{"compound": "Mo3B2", "space_group": "P4/mbm, tetragonal", "system": "neutral Mo monovacancy (V(Mo)) (6-fold site), 30-atom cell, B-rich", "method": "PET-OMat-S (machine-learned potential)", "formation energy [eV]": 2.07}
{"compound": "ZrW2", "space_group": "Fd-3m, cubic", "system": "neutral Zr monovacancy (V(Zr)), 24-atom cell, W-rich", "method": "PET-OMAD-S (machine-learned potential)", "formation energy [eV]": 5.10}
{"compound": "InGaAlSb3", "space_group": "P3m1", "system": "neutral Sb vacancy (next to 3 Ga and 1 In), 24-atom cell, from the pure elements", "method": "PBE+D4", "remark": "doubtful: the cell isn't fully relaxed", "formation energy [eV]": 2.18}
{"compound": "WMoSe3Te", "space_group": "P3m1", "system": "neutral Te-on-Se antisite (site 3 of 3), 24-atom cell, from the pure elements", "method": "PBE+D3(BJ)", "formation energy [eV]": 0.67}
{"compound": "SnSi2Ge3", "space_group": "I-4m2, tetragonal", "system": "neutral antisite Sn on the Ge sublattice (Sn(Ge)) (next to 2 Si and 2 Sn), under +1% of biaxial strain in the (001) plane, 54-atom cell, from the pure elements", "method": "DFT (PBEsol)", "formation energy [eV]": 0.32}
{"compound": "ZrPtSe3Te", "space_group": "P3m1", "system": "neutral Pt vacancy, 24-atom cell, from the pure elements", "method": "r2SCAN+D3(BJ)", "formation energy [eV]": 3.01}
{"compound": "HfZr2S6", "space_group": "P-3m1, trigonal", "system": "neutral interstitial H atom (H(i)), 36-atom cell, from the pure elements", "method": "DFT (PBE)", "remark": "doubtful: it includes the strain energy of another functional's geometry", "formation energy [eV]": 0.83}
{"compound": "SiSe2", "space_group": "Ibam", "system": "neutral Se vacancy, 48-atom cell, Si-rich", "method": "SevenNet-l3i5+D3(BJ) (machine-learned potential)", "formation energy [eV]": 1.66}